DFT results

[PBE] CdHg₂Te₄Zn [Pmm2], +2.4% [001] uniaxial strain: energy relative to the unstrained cell = 1.561 meV/atom, uniaxial stress, positive in tension = 0.636 GPa
[PET-MAD-S 1.6+D3(BJ) (machine-learned potential)] MgZn5S6 [Cm], +1% uniaxial strain along [001]: energy relative to the unstrained cell = 0.456 meV/atom, uniaxial stress, positive in tension = 0.739 GPa
[PBE+D3(BJ)] WMo3S6Se2 [P3m1], +2% biaxial strain in the (0001) plane: energy relative to the unstrained cell = 11.06 meV/atom, mean in-plane stress, positive in tension = 5.021 GPa
[PBE] cubic BaTiO3 [Pm-3m], +1.6% biaxial strain in the (001) plane: energy relative to the unstrained cell = 5.765 meV/atom, mean in-plane stress, positive in tension = 4.578 GPa